Computed values

Formula & Space group & Case & Method & Remark & Surface energy [J m⁻²] \\
\hline
Ta2AuAl & P4mm & (110) surface, 8.0 Å film & HSEsol & doubtful: it includes the strain energy of another functional's geometry & 2.27 \\
ScPdIn₂ & No. 12 & (110) surface, film thickness 6.7 Å & r2SCAN+D3(BJ) & doubtful: it includes the strain energy of another functional's geometry & 1.34 \\